We ran DFT-PBEsol on Co substituting for Al at the Σ3 (112)[1-10] symmetric tilt grain boundary in CsCl-type IrAl (one solute atom per 0.88 nm²) (remark: not checked against measurements) and found that its Rice-Wang change in the work of separation per solute atom (negative if embrittling) (solute at its most stable site on either fracture surface) is 0.47 eV.